Computed values

DFT (r2SCAN) gives orthorhombic La4Ag3Au (No. 25) an electronic DOS at the Fermi energy of 0.70 per eV per atom.

DFT (r2SCAN) predicts that hexagonal close-packed Ir has an average volume of iridium atoms by Bader partitioning of 14.3 Å^3.